Task: estimate the a collision-limit estimate on CCSD(T)//PBE0-D3(BJ) result for the gas-phase reaction Ag(OtBu) → Ag + OtBu (remark: not checked against measurements).
Answer: log10 of the upper limit to the high-pressure-limit rate constant (s⁻¹) at 200 °C -5.7, log10 of the upper limit to the high-pressure-limit rate constant (s⁻¹) at 300 °C -1.8 and log10 of the upper limit to the high-pressure-limit rate constant (s⁻¹) at 400 °C 0.9